Computed values

MnFeS2 in #115; r2SCAN+rVV10; vibrational Helmholtz free energy at 50 K 39 meV/atom; vibrational Helmholtz free energy at 100 K 36 meV/atom; vibrational Helmholtz free energy at 200 K 20 meV/atom; vibrational Helmholtz free energy at 298 K -5 meV/atom; vibrational Helmholtz free energy at 600 K -125 meV/atom; vibrational Helmholtz free energy at 1000 K -342 meV/atom
PdS2 in #12; r2SCAN+rVV10; vibrational Helmholtz free energy at 50 K 42 meV/atom; vibrational Helmholtz free energy at 100 K 39 meV/atom; vibrational Helmholtz free energy at 200 K 24 meV/atom; vibrational Helmholtz free energy at 298 K -1 meV/atom; vibrational Helmholtz free energy at 600 K -117 meV/atom; vibrational Helmholtz free energy at 1000 K -330 meV/atom
Sr2ZnP2 in #36; r2SCAN+rVV10; vibrational Helmholtz free energy at 50 K 31 meV/atom; vibrational Helmholtz free energy at 100 K 26 meV/atom; vibrational Helmholtz free energy at 200 K 7 meV/atom; vibrational Helmholtz free energy at 298 K -23 meV/atom; vibrational Helmholtz free energy at 600 K -159 meV/atom; vibrational Helmholtz free energy at 1000 K -399 meV/atom
Cs2Sn2O3 in #62; r2SCAN+rVV10; vibrational Helmholtz free energy at 50 K 39 meV/atom; vibrational Helmholtz free energy at 100 K 33 meV/atom; vibrational Helmholtz free energy at 200 K 10 meV/atom; vibrational Helmholtz free energy at 298 K -23 meV/atom; vibrational Helmholtz free energy at 600 K -163 meV/atom; vibrational Helmholtz free energy at 1000 K -407 meV/atom
SrCuScSe2S in #63; DFT (r2SCAN); vibrational Helmholtz free energy at 50 K 29 meV/atom; vibrational Helmholtz free energy at 100 K 25 meV/atom; vibrational Helmholtz free energy at 200 K 4 meV/atom; vibrational Helmholtz free energy at 298 K -27 meV/atom; vibrational Helmholtz free energy at 600 K -166 meV/atom; vibrational Helmholtz free energy at 1000 K -410 meV/atom
Cs2NaFeF6 in #225; r2SCAN+U; vibrational Helmholtz free energy at 50 K 39 meV/atom; vibrational Helmholtz free energy at 100 K 35 meV/atom; vibrational Helmholtz free energy at 200 K 18 meV/atom; vibrational Helmholtz free energy at 298 K -9 meV/atom; vibrational Helmholtz free energy at 600 K -133 meV/atom; vibrational Helmholtz free energy at 1000 K -356 meV/atom
Co2(TeO3)F2 in #62; r2SCAN+U; vibrational Helmholtz free energy at 50 K 57 meV/atom; vibrational Helmholtz free energy at 100 K 55 meV/atom; vibrational Helmholtz free energy at 200 K 44 meV/atom; vibrational Helmholtz free energy at 298 K 24 meV/atom; vibrational Helmholtz free energy at 600 K -73 meV/atom; vibrational Helmholtz free energy at 1000 K -259 meV/atom
Hf6CoBi2 in P-62m; DFT (r2SCAN); vibrational Helmholtz free energy at 50 K 21 meV/atom; vibrational Helmholtz free energy at 100 K 14 meV/atom; vibrational Helmholtz free energy at 200 K -12 meV/atom; vibrational Helmholtz free energy at 298 K -50 meV/atom; vibrational Helmholtz free energy at 600 K -210 meV/atom; vibrational Helmholtz free energy at 1000 K -483 meV/atom
CuMn2InSe4 in #121; r2SCAN+rVV10; vibrational Helmholtz free energy at 50 K 26 meV/atom; vibrational Helmholtz free energy at 100 K 20 meV/atom; vibrational Helmholtz free energy at 200 K -3 meV/atom; vibrational Helmholtz free energy at 298 K -38 meV/atom; vibrational Helmholtz free energy at 600 K -188 meV/atom; vibrational Helmholtz free energy at 1000 K -446 meV/atom
Tl2MnSnTe4 in #121; r2SCAN+rVV10; vibrational Helmholtz free energy at 50 K 13 meV/atom; vibrational Helmholtz free energy at 100 K 2 meV/atom; vibrational Helmholtz free energy at 200 K -35 meV/atom; vibrational Helmholtz free energy at 298 K -83 meV/atom; vibrational Helmholtz free energy at 600 K -277 meV/atom; vibrational Helmholtz free energy at 1000 K -595 meV/atom
LaBi2O4I in #123; DFT (r2SCAN); vibrational Helmholtz free energy at 50 K 42 meV/atom; vibrational Helmholtz free energy at 100 K 38 meV/atom; vibrational Helmholtz free energy at 200 K 20 meV/atom; vibrational Helmholtz free energy at 298 K -7 meV/atom; vibrational Helmholtz free energy at 600 K -130 meV/atom; vibrational Helmholtz free energy at 1000 K -352 meV/atom
CuInAl4Se8 in #5; DFT (r2SCAN); vibrational Helmholtz free energy at 50 K 35 meV/atom; vibrational Helmholtz free energy at 100 K 30 meV/atom; vibrational Helmholtz free energy at 200 K 11 meV/atom; vibrational Helmholtz free energy at 298 K -19 meV/atom; vibrational Helmholtz free energy at 600 K -153 meV/atom; vibrational Helmholtz free energy at 1000 K -388 meV/atom
Sr2CaBi2 in P-3m1; r2SCAN+rVV10; vibrational Helmholtz free energy at 50 K 15 meV/atom; vibrational Helmholtz free energy at 100 K 7 meV/atom; vibrational Helmholtz free energy at 200 K -25 meV/atom; vibrational Helmholtz free energy at 298 K -69 meV/atom; vibrational Helmholtz free energy at 600 K -249 meV/atom; vibrational Helmholtz free energy at 1000 K -548 meV/atom
Ca6Sn2Ge in #189; DFT (r2SCAN); vibrational Helmholtz free energy at 50 K 23 meV/atom; vibrational Helmholtz free energy at 100 K 18 meV/atom; vibrational Helmholtz free energy at 200 K -5 meV/atom; vibrational Helmholtz free energy at 298 K -41 meV/atom; vibrational Helmholtz free energy at 600 K -192 meV/atom; vibrational Helmholtz free energy at 1000 K -454 meV/atom
TbNi2Ge2 in #139; DFT (r2SCAN); vibrational Helmholtz free energy at 50 K 30 meV/atom; vibrational Helmholtz free energy at 100 K 25 meV/atom; vibrational Helmholtz free energy at 200 K 5 meV/atom; vibrational Helmholtz free energy at 298 K -26 meV/atom; vibrational Helmholtz free energy at 600 K -164 meV/atom; vibrational Helmholtz free energy at 1000 K -406 meV/atom
Ag3MnF8 in R-3; r2SCAN+U; vibrational Helmholtz free energy at 50 K 43 meV/atom; vibrational Helmholtz free energy at 100 K 39 meV/atom; vibrational Helmholtz free energy at 200 K 21 meV/atom; vibrational Helmholtz free energy at 298 K -7 meV/atom; vibrational Helmholtz free energy at 600 K -131 meV/atom; vibrational Helmholtz free energy at 1000 K -353 meV/atom
Y3CrO6 in #148; r2SCAN+U; vibrational Helmholtz free energy at 50 K 64 meV/atom; vibrational Helmholtz free energy at 100 K 63 meV/atom; vibrational Helmholtz free energy at 200 K 55 meV/atom; vibrational Helmholtz free energy at 298 K 40 meV/atom; vibrational Helmholtz free energy at 600 K -44 meV/atom; vibrational Helmholtz free energy at 1000 K -211 meV/atom
NaSrAs in P-62m; r2SCAN+rVV10; vibrational Helmholtz free energy at 50 K 24 meV/atom; vibrational Helmholtz free energy at 100 K 20 meV/atom; vibrational Helmholtz free energy at 200 K -3 meV/atom; vibrational Helmholtz free energy at 298 K -37 meV/atom; vibrational Helmholtz free energy at 600 K -185 meV/atom; vibrational Helmholtz free energy at 1000 K -442 meV/atom
V2MoSiO6 in #1; r2SCAN+U; vibrational Helmholtz free energy at 50 K 79 meV/atom; vibrational Helmholtz free energy at 100 K 78 meV/atom; vibrational Helmholtz free energy at 200 K 73 meV/atom; vibrational Helmholtz free energy at 298 K 62 meV/atom; vibrational Helmholtz free energy at 600 K -7 meV/atom; vibrational Helmholtz free energy at 1000 K -151 meV/atom
BaSr4Au2O8 in #139; DFT (r2SCAN); vibrational Helmholtz free energy at 50 K 48 meV/atom; vibrational Helmholtz free energy at 100 K 46 meV/atom; vibrational Helmholtz free energy at 200 K 31 meV/atom; vibrational Helmholtz free energy at 298 K 8 meV/atom; vibrational Helmholtz free energy at 600 K -103 meV/atom; vibrational Helmholtz free energy at 1000 K -308 meV/atom
NiInCr4Se8 in #216; DFT (r2SCAN); vibrational Helmholtz free energy at 50 K 32 meV/atom; vibrational Helmholtz free energy at 100 K 28 meV/atom; vibrational Helmholtz free energy at 200 K 10 meV/atom; vibrational Helmholtz free energy at 298 K -19 meV/atom; vibrational Helmholtz free energy at 600 K -150 meV/atom; vibrational Helmholtz free energy at 1000 K -383 meV/atom
CoU2S5 in #15; DFT (r2SCAN); vibrational Helmholtz free energy at 50 K 34 meV/atom; vibrational Helmholtz free energy at 100 K 30 meV/atom; vibrational Helmholtz free energy at 200 K 11 meV/atom; vibrational Helmholtz free energy at 298 K -18 meV/atom; vibrational Helmholtz free energy at 600 K -149 meV/atom; vibrational Helmholtz free energy at 1000 K -382 meV/atom
YCuSeS in #156; DFT (r2SCAN); vibrational Helmholtz free energy at 50 K 30 meV/atom; vibrational Helmholtz free energy at 100 K 25 meV/atom; vibrational Helmholtz free energy at 200 K 5 meV/atom; vibrational Helmholtz free energy at 298 K -26 meV/atom; vibrational Helmholtz free energy at 600 K -164 meV/atom; vibrational Helmholtz free energy at 1000 K -407 meV/atom
Fr2S2 in #71; r2SCAN+rVV10; vibrational Helmholtz free energy at 50 K 18 meV/atom; vibrational Helmholtz free energy at 100 K 7 meV/atom; vibrational Helmholtz free energy at 200 K -29 meV/atom; vibrational Helmholtz free energy at 298 K -77 meV/atom; vibrational Helmholtz free energy at 600 K -266 meV/atom; vibrational Helmholtz free energy at 1000 K -576 meV/atom
BaYSe2F in P4/mmm; r2SCAN+rVV10; vibrational Helmholtz free energy at 50 K 25 meV/atom; vibrational Helmholtz free energy at 100 K 18 meV/atom; vibrational Helmholtz free energy at 200 K -9 meV/atom; vibrational Helmholtz free energy at 298 K -47 meV/atom; vibrational Helmholtz free energy at 600 K -206 meV/atom; vibrational Helmholtz free energy at 1000 K -477 meV/atom
Ba5Bi3 in #193; r2SCAN+rVV10; vibrational Helmholtz free energy at 50 K 9 meV/atom; vibrational Helmholtz free energy at 100 K -2 meV/atom; vibrational Helmholtz free energy at 200 K -42 meV/atom; vibrational Helmholtz free energy at 298 K -93 meV/atom; vibrational Helmholtz free energy at 600 K -297 meV/atom; vibrational Helmholtz free energy at 1000 K -628 meV/atom
CmHBr2 in #194; r2SCAN+rVV10; vibrational Helmholtz free energy at 50 K 62 meV/atom; vibrational Helmholtz free energy at 100 K 58 meV/atom; vibrational Helmholtz free energy at 200 K 37 meV/atom; vibrational Helmholtz free energy at 298 K 8 meV/atom; vibrational Helmholtz free energy at 600 K -119 meV/atom; vibrational Helmholtz free energy at 1000 K -340 meV/atom
Sn2H3CPO3Cl2 in P-1; r2SCAN+rVV10; vibrational Helmholtz free energy at 50 K 123 meV/atom; vibrational Helmholtz free energy at 100 K 120 meV/atom; vibrational Helmholtz free energy at 200 K 107 meV/atom; vibrational Helmholtz free energy at 298 K 86 meV/atom; vibrational Helmholtz free energy at 600 K -6 meV/atom; vibrational Helmholtz free energy at 1000 K -177 meV/atom
MgAl2Si2 in #164; DFT (r2SCAN); vibrational Helmholtz free energy at 50 K 45 meV/atom; vibrational Helmholtz free energy at 100 K 43 meV/atom; vibrational Helmholtz free energy at 200 K 31 meV/atom; vibrational Helmholtz free energy at 298 K 9 meV/atom; vibrational Helmholtz free energy at 600 K -98 meV/atom; vibrational Helmholtz free energy at 1000 K -297 meV/atom
Ba2AlRuO6 in #166; DFT (r2SCAN); vibrational Helmholtz free energy at 50 K 62 meV/atom; vibrational Helmholtz free energy at 100 K 60 meV/atom; vibrational Helmholtz free energy at 200 K 50 meV/atom; vibrational Helmholtz free energy at 298 K 32 meV/atom; vibrational Helmholtz free energy at 600 K -59 meV/atom; vibrational Helmholtz free energy at 1000 K -236 meV/atom
BaGaAlSe4 in #125; r2SCAN+rVV10; vibrational Helmholtz free energy at 50 K 29 meV/atom; vibrational Helmholtz free energy at 100 K 24 meV/atom; vibrational Helmholtz free energy at 200 K 2 meV/atom; vibrational Helmholtz free energy at 298 K -32 meV/atom; vibrational Helmholtz free energy at 600 K -176 meV/atom; vibrational Helmholtz free energy at 1000 K -427 meV/atom
RbSb2 in #12; r2SCAN+rVV10; vibrational Helmholtz free energy at 50 K 14 meV/atom; vibrational Helmholtz free energy at 100 K 4 meV/atom; vibrational Helmholtz free energy at 200 K -32 meV/atom; vibrational Helmholtz free energy at 298 K -79 meV/atom; vibrational Helmholtz free energy at 600 K -268 meV/atom; vibrational Helmholtz free energy at 1000 K -580 meV/atom